When Ag2CuAsTe4 [I-42m] is calculated with the Boltzmann equation for a metal (on r2SCAN's electron-phonon coupling, with PBEsol's spin-orbit correction), the electron λ_mfp (300 K, r2SCAN, any SOC correction applied) is 3.3 nm, the ρph(300 K) from r2SCAN with any SOC correction is 166.33 uOhm cm, the ρ(300 K) for 8 nm × 8 nm wire (r2SCAN, SOC-corrected where applicable) is 194.0 uOhm cm, the τ_Drude(300 K) is 9.2 fs, the resistivity anisotropy ρ_max/ρ_min (r2SCAN, with any spin-orbit correction) is 1.58 and the electrical resistivity due to phonon scattering at 300 K in the direction of highest conductivity (r²SCAN plus any spin-orbit coupling correction) is 145.94 uOhm cm. We ran DFT-r2SCAN on anti-ThCr2Si2-type Er2BiO2 and found that its width of the transparency window above the lowest plasmon is 0.45 eV, its width of the spectral range with hyperbolic behavior is 2.02 eV, its chroma in the L*a*b* color space is 52, its L* is 73, its a* is 16 and its yellowness (b*) is 49. We ran DFT-r2SCAN on Co5Ru3 [Cmmm] and found that its bulk modulus B0 is 194 GPa. We ran GW (G0W0@HSE06) on AgAuF4 [I4/mcm] (start: HSE06) and found that its calculated E_gap is 5.49 eV.